gaseous CoCp(chd)⁻, doublet, anion of: (1,3-cyclohexadiene)(cyclopentadienyl)cobalt / PBE0-D3(BJ)//ωB97X-D3(BJ) / quartet-state electronic energy with respect to the doublet state 0.21 eV
gaseous CrCp(CO)(NO)⁺, doublet, cation of: carbonyl(cyclopentadienyl)(nitrosyl)chromium / PBE0-D3(BJ)//ωB97X-D3(BJ) (remark: the quartet is spin-contaminated, so the true gap may differ much; a ground state's spin is unsure) / quartet-state electronic energy with respect to the doublet state -0.06 eV
gaseous Co(MeCp)(C4H6)⁻, doublet, rearranged, anion of: (butadiene)(methylcyclopentadienyl)cobalt / PBE0-D3(BJ)//ωB97X-D3(BJ) (remark: a ground state's spin is unsure) / quartet-state electronic energy with respect to the doublet state 0.12 eV
gaseous CoCp(CO)(py)⁻, doublet, anion of: carbonyl(cyclopentadienyl)(pyridine)cobalt / PBE0-D3(BJ)//ωB97X-D3(BJ) / quartet-state electronic energy with respect to the doublet state 0.21 eV
gaseous CoCp(C4H6)⁻, doublet, rearranged, anion of: (butadiene)(cyclopentadienyl)cobalt / r2SCAN-D4//ωB97X-D3(BJ) (remark: a ground state's spin is unsure) / quartet-state electronic energy with respect to the doublet state 0.52 eV